First-principles data

DFT (PBEsol) run on V3FeAl2C2 (P3m1), -2% (0001) biaxial strain finished: volume = 11 Å³/atom
DFT (PBEsol) run on CuNi2AuIn2 (Cmmm) finished: calculated band gap = 0.0 eV